DFT results

NH3 adsorbed on a bare IrO2(110) slab (adsorbed as the whole molecule, 0.83 per square nanometre) was studied in r2SCAN+rVV10 (remark: the thin slab distorts), where its E_def,surf equals 0.10 eV, its E_def(adsorbate) equals 0.02 eV, its interaction energy (E_int) of the distorted fragments, adsorbate and surface equals -2.76 eV, its nonlocal dispersion contribution to the adsorption energy equals -0.19 eV, its change in zero-point vibrational energy on adsorption equals 0.15 eV and its largest harmonic wavenumber of the adsorbed species equals 3527 1/cm.
Within r2SCAN+rVV10, fluorinated monoclinic ZrO2(001) carrying 7.5 μ-F per nm², after 0.9 HF per nm² have adsorbed (surface area of 1.07 nm² per cell) is found to have a valence band edge of the top half of the slab, referenced to the vacuum level of -8.27 eV and a conduction band minimum of the slab's upper half relative to vacuum of -3.77 eV.
Within HSE06, a V_Hf center in HfO2 [Pca2_1] (spin-polarized, total moment 0 μB at charge state -2 and 1 μB at charge state -3, not the lowest-energy structure but a metastable one at charge state -2) (remark: one charge is never the lowest (negative U)) is found to have a (-2/-3) thermodynamic transition level above the valence band edge of 1.67 eV and a (-2/-3) thermodynamic transition level below the conduction band edge of 4.42 eV.
The reaction Si2H5* + H* → SiH2* + SiH4(g) (elimination from an adsorbed fragment; the group's SiH3 leaves with the other site's H) at two neighbouring atoms of a step's edge (Si-Si2H5 and Si-H) on otherwise H-covered Si(001)-2×1 with unrebonded SB steps (4.73 nm² cell) was studied in r2SCAN+rVV10 (remark: not checked against measurements), where its energy barrier equals 2.69 eV and its energy barrier of the reverse surface reaction, from adsorbed products equals 0.24 eV.
Within RPBE//rev-vdW-DF2, the Al(C2H5)3Cl* + Rh(PF3)2* → Al(C2H5)2Cl* + Rh(C2H5)(PF3)2* step on the (110) surface of RhAl with mixed Al/Rh termination (remark: this method puts whole depositions too far uphill) is found to have a reaction energy relative to isolated adsorbed species, without coadsorbate interactions of -0.02 eV.
the CH3Br/Mo(321) adsorption system was studied in rev-vdW-DF2, where its closest Br(ads)–Mo(surf) contact equals 2.67 Å, its length of the longest C-H bond within the adsorbed species equals 1.10 Å and its C–Br bond distance in the adsorbate equals 2.06 Å.
B2H6 adsorbed on SiOCH model surface of methylated a-SiO2 (2.8 Si-CH3/nm², 1.4 OH/nm²) (A = 1.45 nm² per cell) was studied in r2SCAN+rVV10 (remark: one patch of a glass that a learned potential made; the slab may have a lower form), where its change in the cell's dipole moment on adsorption (positive if its positive end points outward) equals -0.07 e Å, its ZPE correction to the adsorption energy equals 0.03 eV and its harmonic adsorption entropy at 250 °C and 1 bar equals -121 J/(mol K).
In in place of Al at the 180° domain wall on (10-10) in wurtzite AlN (the zigzag inversion boundary IDB*, charge 0, one defect per 185 Å² of wall) was studied in PBEsol on r2SCAN+rVV10 geometries (remark: not checked against measurements), where its energy of attraction between the defect and the domain wall (negative if they repel) equals 0.006 eV and its magnitude of the defect energy difference between the two domains equals 0.000 eV.
Within transition-state theory on rev-vdW-DF2//r2SCAN+rVV10, the reaction Ru(dmbd)(CO)3 → Ru(dmbd)(CO)2* + CO* (Ru(dmbd)(CO)3 = tricarbonyl(2,3-dimethylbutadiene)ruthenium) at a full inhibitor layer of butylphosphonic acid (bound by BuPO3H2 → PC4H10O3* + ½ H2; 5.4 per nm²) on clean copper (111) surface (10 Pa gas pressure, 1.48 nm² cell) (remark: not checked against measurements; a surface atom is drawn up, over an unknown barrier; from a constrained structure, not a true saddle; the final products' energy is unknown; the inhibitors move aside, over an unknown barrier; with estimated vibrations) is found to have a base-10 logarithm of the per-site net rate in s⁻¹ at 150 °C, assuming no competing reactions of -46.9, a base-10 logarithm of the per-site net rate in s⁻¹ at 250 °C, assuming no competing reactions of -38.6 and a base-10 logarithm of the per-site net rate in s⁻¹ at 350 °C, assuming no competing reactions of -33.0.
Within transition-state theory with Eckart tunneling on PW6B95-D3(BJ)//ωB97X-D3(BJ), the gas-phase protolysis SiCl(CH3)3 + CH3OH → SiCl(CH3)2(OCH3) + CH4 (remark: the same calculation in ωB97M-V missed its lab check on rates) is found to have a decadic logarithm of the reaction rate constant in cm³ per molecule per second at 100 °C in the high-pressure limit of -36.3, a decadic logarithm of the reaction rate constant in cm³ per molecule per second at 200 °C in the high-pressure limit of -31.7, a decadic logarithm of the reaction rate constant in cm³ per molecule per second at 300 °C in the high-pressure limit of -28.7 and a decadic logarithm of the reaction rate constant in cm³ per molecule per second at 400 °C in the high-pressure limit of -26.6.
a lone He atom on a substrate-free monolayer of hexagonal BN with one vacant B site was studied in transition-state theory on RPBE-D3(0) on r2SCAN+rVV10 geometries (remark: not checked against measurements; rough, by a factor of ten or more; no tunnelling), where its log10 of the through-sheet barrier-crossing rate (s⁻¹ per pore, from the gas phase at 1 bar, 25 °C) equals -25.6 and its log10 of the through-sheet barrier-crossing rate (s⁻¹ per pore, from the gas phase at 1 bar, 400 °C) equals -7.6.
Within HSE06, wurtzite AlN co-doped with Mg (33.3% of cation sites) and V (16.7% of cation sites) (stress-free, Al24Mg16V8N48 SQS supercell, one configuration) (remark: not checked against measurements) is found to have a cell parameter a of 3.211 Å and a unit-cell edge c of 5.019 Å.